Computed values

| crystal | space group | case | lab value | method | result |
|---|---|---|---|---|---|
| CsAsTeO6 | P312 | - | - | DFT-r2SCAN | formation energy -1.4 eV/atom |
| Rb2Au5In3 | Ibam | - | - | DFT-r2SCAN | volume 26 Å³/atom |
| orthorhombic Bi4 La1 Th3 | Cmmm, no. 65 | - | - | DFT-r2SCAN | shear modulus 32 GPa; Young's modulus 83 GPa |
| antiperovskite Cr3GaN | - | spin polarization neglected | - | DFT-r2SCAN | formation energy -0.1 eV/atom |
| rhombohedral Al2 S6 Zn3 | R3, no. 146 | - | - | DFT-HSE06 | calculated least direct gap 3.77 eV |
| rhombohedral Ga3 O7 V1 | R3m, no. 160 | - | - | DFT-r2SCAN | shear modulus 58 GPa; Young's modulus 155 GPa |
| AgGaTe2 | I-42d | - | linear thermal expansion coefficient 4.2 10⁻⁶/K | r²SCAN, quasi-harmonic to first order | mean linear thermal expansion at 300 K by r2SCAN 9.1 10⁻⁶/K; mean linear thermal expansion from 300 to 1000 K by r2SCAN 9.4 10⁻⁶/K; mean Grüneisen parameter at 300 K by r2SCAN 0.96; thermal pressure coefficient at 300 K by r2SCAN 1.25 MPa/K |
| rhombohedral Sc2 Se1 Te1 | R3m, no. 160 | (01-15) facet | - | DFT-r2SCAN | surface energy 0.6 J/m2 |